DFT results

bare tetragonal SrTiO3(001), TiO2-ended, ordered monolayer of the thiol C18H38S (R-SH → RS* + H*, R = octadecyl, H* on a surface anion) by optB88-vdW on rev-vdW-DF2 geometries (remark: this kind of calculation missed its lab check; at one density or more, protons moved, so the layer isn't quite the equation's product) => packing density with the lowest energy per molecule (out of 3.3 and 4.95) 4.95 molecules/nm²
hydroxylated α-Al2O3(0001), with 15.3 bridging OH per nm², ordered monolayer of the silanetriol C6H7F9O3Si (O-H* + R-Si(OH)3 → O-Si(OH)2R* + H2O, R = 1H,1H,2H,2H-perfluorohexyl) by BEEF-vdW on rev-vdW-DF2 geometries (remark: this kind of calculation missed its lab check; the silanes aren't cross-linked) => packing density with the lowest energy per molecule (out of 2.56 and 3.41) 3.41 molecules/nm²
adsorbate-free wurtzite-structure ZnO(10-10), ordered monolayer of the phosphonic acid C10H6F17O3P (R-PO(OH)2 → RPO3H* + H*, R = 1H,1H,2H,2H-perfluorodecyl, H* on a surface anion) by BEEF-vdW on rev-vdW-DF2 geometries (remark: this kind of calculation missed its lab check) => packing density with the lowest energy per molecule (out of 1.99, 2.39 and 2.98) 2.98 molecules/nm²
bare GaN(10-10) surface, ordered monolayer of the phosphonic acid C7H9O3P (R-PO(OH)2 → RPO3H* + H*, R = benzyl, H* on a surface anion) by rev-vdW-DF2 (remark: this kind of calculation missed its lab check; at one density or more, protons moved, so the layer isn't quite the equation's product) => packing density with the lowest energy per molecule (out of 2.43, 3.04 and 4.06) 2.43 molecules/nm²
bare TiC(100) surface, ordered monolayer of the carboxylic acid C7H6O2 (R-COOH → RCOO* + ½ H2, R = phenyl) by optB88-vdW on rev-vdW-DF2 geometries (remark: this kind of calculation missed its lab check) => packing density with the lowest energy per molecule (out of 3.06, 3.57 and 4.29) 4.29 molecules/nm²
bare rutile TiO2(110), ordered monolayer of the thiol C11H24S (R-SH → RS* + H*, R = undecyl, H* on a surface anion) by BEEF-vdW on rev-vdW-DF2 geometries (remark: this kind of calculation missed its lab check; sensitive to the slab's thickness; at one density or more, not every molecule is bonded to the surface; at one density or more, protons moved, so the layer isn't quite the equation's product) => packing density with the lowest energy per molecule (out of 2.61, 3.49 and 5.23) 2.61 molecules/nm²
adsorbate-free Ni(111) surface, ordered monolayer of the amine C12H27N (R-NH2 → RNH2*, R = dodecyl) by optB88-vdW on rev-vdW-DF2 geometries (remark: this kind of calculation missed its lab check) => packing density with the lowest energy per molecule (out of 3.85, 4.81 and 5.5) 3.85 molecules/nm²
bare NiAl(110) surface, ordered monolayer of C6H6O (R-OH → RO* + ½ H2, R = phenyl) by BEEF-vdW on rev-vdW-DF2 geometries (remark: this kind of calculation missed its lab check) => packing density with the lowest energy per molecule (out of 3.46 and 4.33) 4.33 molecules/nm²
adsorbate-free Co(0001) surface, ordered monolayer of the phosphonic acid C11H26NO3P (R-PO(OH)2 → RPO3H* + ½ H2, R = 11-aminoundecyl) by BEEF-vdW on rev-vdW-DF2 geometries (remark: this kind of calculation missed its lab check) => packing density with the lowest energy per molecule (out of 3.17, 3.81 and 4.76) 4.76 molecules/nm²
bare Al(111), ordered monolayer of the carboxylic acid C9H18O2 (R-COOH → RCOO* + ½ H2, R = octyl) by optB88-vdW on rev-vdW-DF2 geometries (remark: this kind of calculation missed its lab check) => packing density with the lowest energy per molecule (out of 3.63, 4.15 and 4.84) 4.15 molecules/nm²
adsorbate-free Ru(10-10) surface, ordered monolayer of the carboxylic acid C5H10O2 (R-COOH → RCOO* + ½ H2, R = butyl) by optB88-vdW on rev-vdW-DF2 geometries (remark: this kind of calculation missed its lab check) => packing density with the lowest energy per molecule (out of 3.49 and 4.36) 4.36 molecules/nm²
bare Ta(110), ordered monolayer of the phosphonic acid C12H11O3P (R-PO(OH)2 → RPO3H* + ½ H2, R = biphenyl-4-yl) by optB88-vdW on rev-vdW-DF2 geometries (remark: this kind of calculation missed its lab check; at one density or more, a proton has passed between the heads, so the equation gives their average form) => packing density with the lowest energy per molecule (out of 3.72, 4.35 and 5.21) 3.72 molecules/nm²
bare AlN(10-10) surface, ordered monolayer of the carboxylic acid C9H18O2 (R-COOH → RCOO* + H*, R = octyl, H* on a surface anion) by r²SCAN+rVV10 on rev-vdW-DF2 geometries (remark: this kind of calculation missed its lab check) => packing density with the lowest energy per molecule (out of 2.59, 3.24 and 4.32) 3.24 molecules/nm²
bare RuO2(110), ordered monolayer of the carboxylic acid C7H6O2 (R-COOH → RCOO* + H*, R = phenyl, H* on a surface anion) by BEEF-vdW on rev-vdW-DF2 geometries (remark: this kind of calculation missed its lab check; r2SCAN+rVV10's magnetism here may be an artefact; at one density or more, not every molecule is bonded to the surface; at one density or more, protons moved, so the layer isn't quite the equation's product; at one density or more, without spin, though the layer may be magnetic) => packing density with the lowest energy per molecule (out of 2.55, 3.4 and 5.1) 2.55 molecules/nm²
bare RuAl(110) surface, ordered monolayer of the carboxylic acid C12H22O2 (R-COOH → RCOO* + ½ H2, R = undec-10-enyl) by rev-vdW-DF2 (remark: this kind of calculation missed its lab check; r2SCAN+rVV10's magnetism here may be an artefact) => packing density with the lowest energy per molecule (out of 3.19, 3.99 and 5.32) 5.32 molecules/nm²
adsorbate-free Cu(110) surface, ordered monolayer of the carboxylic acid C11H5F17O2 (R-COOH → RCOO* + ½ H2, R = 1H,1H,2H,2H-perfluorodecyl) by rev-vdW-DF2 (remark: this kind of calculation missed its lab check) => packing density with the lowest energy per molecule (out of 2.79, 3.19 and 3.72) 2.79 molecules/nm²
adsorbate-free Ti(0001) surface, ordered monolayer of the thiol C6H6S (R-SH → RS* + ½ H2, R = phenyl) by optB88-vdW on rev-vdW-DF2 geometries (remark: this kind of calculation missed its lab check; r2SCAN+rVV10's magnetism here may be an artefact; at one density or more, a ring has leant over, and binds through its carbons; at one density or more, without spin, though the layer may be magnetic; at one density or more, a packing with broken molecules is lower, so the layer may not last) => packing density with the lowest energy per molecule (out of 3.37, 3.85 and 4.49) 3.85 molecules/nm²
bare rutile SnO2(110), ordered monolayer of the carboxylic acid C3H6O2 (R-COOH → RCOO* + H*, R = ethyl, H* on a surface anion) by BEEF-vdW on rev-vdW-DF2 geometries (remark: this kind of calculation missed its lab check; sensitive to the slab's thickness; at one density or more, not every molecule is bonded to the surface; at one density or more, protons moved, so the layer isn't quite the equation's product) => packing density with the lowest energy per molecule (out of 2.33, 3.11 and 4.66) 2.33 molecules/nm²
adsorbate-free Pt(111) surface, ordered monolayer of the amine C10H6F17N (R-NH2 → RNH2*, R = 1H,1H,2H,2H-perfluorodecyl) by r²SCAN+rVV10 on rev-vdW-DF2 geometries (remark: this kind of calculation missed its lab check) => packing density with the lowest energy per molecule (out of 2.5, 3 and 3.75) 2.50 molecules/nm²
bare (001) surface of the monoclinic polymorph of ZrO2, ordered monolayer of the carboxylic acid C11H5F17O2 (R-COOH → RCOO* + H*, R = 1H,1H,2H,2H-perfluorodecyl, H* on a surface anion) by optB88-vdW on rev-vdW-DF2 geometries (remark: this kind of calculation missed its lab check; at one density or more, includes a rearrangement of the surface) => packing density with the lowest energy per molecule (out of 1.86, 2.48 and 3.73) 1.86 molecules/nm²
bare Ir(111), ordered monolayer of the alcohol C4H10O (R-OH → RO* + ½ H2, R = butyl) by r²SCAN+rVV10 on rev-vdW-DF2 geometries (remark: this kind of calculation missed its lab check) => packing density with the lowest energy per molecule (out of 3.93, 4.49 and 5.24) 3.93 molecules/nm²